formula	symmetry	system	theory	remark	defect formation enthalpy ΔHf [eV]
Cs3RbAg2Bi2	Pm	V_Ag^×, vs. pure elements, 32 atoms/cell	r2SCAN	-	0.8
Zr2PdNiCu2Ga2	P-4m2	Ni_Ga^×, vs. pure elements, 32 atoms/cell	HSE06	doubtful: it includes the strain energy of another functional's geometry	1.7
PdAu3In3Sn3	P3m1	V_Au^× (next to 1 Au, 1 In and 6 Sn), vs. pure elements, 30 atoms/cell	PBEsol	-	1.1
Rb2PbTe2	Ibam	V_Pb^×, vs. pure elements, 30 atoms/cell	MACE-MPA-0+D3(BJ) (machine-learned potential)	doubtful: it relaxed to a cell whose proportions differ from the given one's by over 8%	0.9
In3AlN2As2	Pm	neutral As-on-In antisite (site 2 of 6), 32-atom cell, from the pure elements	MACE-MPA-0 (machine-learned potential)	-	0.7
CoAu2CuSn4	P3m1	neutral Au vacancy (next to 1 Au, 1 Cu and 6 Sn), 32-atom cell, from the pure elements	LDA	doubtful: it includes the strain energy of another functional's geometry	1.1
Hf2TiInN	P4/mmm	neutral In-on-Ti antisite, 30-atom cell, from the pure elements	PBEsol	-	3.2
ZrTi6VN4	Amm2	Vac_N^× (next to 5 Ti and 1 V), vs. pure elements, 24 atoms/cell	r2SCAN	-	4.6
Mo4S3Se3Te2	Cm	V_Mo^× (site 1 of 4), vs. pure elements, 24 atoms/cell	HSE06+D3(BJ)	doubtful: it includes the strain energy of another functional's geometry	6.2
V2W3CN4	P3m1	Vac_W^× (site 3 of 3), vs. pure elements, 40 atoms/cell	HSE06	doubtful: it includes the strain energy of another functional's geometry	-2.0
RbTlIn2I4	P2/m	neutral I vacancy (next to 3 In, 1 Rb and 2 Tl), 32-atom cell, from the pure elements	HSE06	-	2.8
CrPd14Te	P4/mmm	Te_Pd^× (site 1 of 5), vs. pure elements, 32 atoms/cell	SevenNet-0 (machine-learned potential)	-	-0.6
HfPtNi4	F-43m	V_Hf^×, vs. pure elements, 24 atoms/cell	SevenNet-l3i5 (machine-learned potential)	-	4.9
Pd11In5	P2/m	V_Pd^× (site 6 of 7), In-rich limit, 32-atom supercell	r²SCAN+SOC	doubtful: it includes the strain energy of another functional's geometry	0.5
Ti2In	P6_3/mmc	C_i^×, vs. pure elements, 36 atoms/cell	r2SCAN	doubtful: the cell, or its vacuum, may be too small for this result	-0.7
Y4Ni2InSn4	P-1	V_Y^× (16-fold site), vs. pure elements, 33 atoms/cell	PBEsol	-	3.2
W2MoVSe8	Pmm2	neutral W vacancy (site 2 of 2), 24-atom cell, from the pure elements	HSE06	doubtful: it includes the strain energy of another functional's geometry	5.7
NbAuAl2	P4/mmm	Al_Nb^×, vs. pure elements, 32 atoms/cell	r²SCAN+SOC	-	2.1
LaCu2O4	I4_1/a	V_O^×, vs. pure elements, 28 atoms/cell	BEEF-vdW	doubtful: it includes the strain energy of another functional's geometry	1.9
Cd5ZnTe6	Pm	V_Cd^× (site 4 of 5), vs. pure elements, 24 atoms/cell	optB88-vdW	-	2.2
Sb6S4Te5	-	V_Sb^× (site 5 of 6) in a sheet, vs. pure elements, 30 atoms/cell	SevenNet-l3i5 (machine-learned potential)	-	0.8
Rh6BSn4	P63/mmc	neutral Rh vacancy, 44-atom cell, from the pure elements	vdW-DF-cx	doubtful: it includes the strain energy of another functional's geometry	1.3
NaLa2FeO6	R-3	V_La^×, vs. pure elements, 30 atoms/cell	HSE06	doubtful: it includes the strain energy of another functional's geometry	13.3
CdZn7SeTe7	P1	Te_Zn^× (site 6 of 7), vs. pure elements, 32 atoms/cell	PBEsol	-	2.6
Ca4Bi2O	I4/mmm	neutral Ca vacancy (14-fold site), 35-atom cell, from the pure elements	r²SCAN+D3(BJ)-ATM	-	3.7
HgBiAs	P3m1	Bi_As^×, vs. pure elements, 27 atoms/cell	r²SCAN+SOC	doubtful: it includes the strain energy of another functional's geometry	0.0
HgMoO4	C2/c	V_Hg^×, vs. pure elements, 24 atoms/cell	HSE06	doubtful: it includes the strain energy of another functional's geometry	4.5
YMnCrSi2	I-4m2	C_i^×, vs. pure elements, 25 atoms/cell	PET-OMat-S (machine-learned potential)	-	0.3
FeCoPt2	Cm	neutral Co vacancy, 36-atom cell, from the pure elements	PBEsol	-	1.5
MoPd2Ge3	Pmc21	neutral Mo-on-Pd antisite (5-fold site), 24-atom cell, from the pure elements	r²SCAN+SOC	doubtful: it includes the strain energy of another functional's geometry	2.2
TiRhCo2	P4/mmm	Ti_Rh^×, vs. pure elements, 32 atoms/cell	PBEsol	doubtful: the cells may be in different spin or electronic states, so their differences needn't come from the stated change	0.4
TaTi3C4	Cmmm	neutral Ti vacancy (site 1 of 2), 32-atom cell, from the pure elements	PBEsol	doubtful: the cell's symmetry or starting geometry may have kept it from a lower structure	8.3